1. HfZn in Pm-3m, (1 1 1) face: r2SCAN work function 4.00 eV
2. Ti₅Cr₂C₇ in P-1, (1 2 -1) face: r2SCAN work function 4.31 eV
3. Ta3CoB3 in Cmcm, (001) surface: r2SCAN work function 4.24 eV
4. Pd₆CuCd₅ in Immm, (1 2 3) face: r2SCAN work function 4.49 eV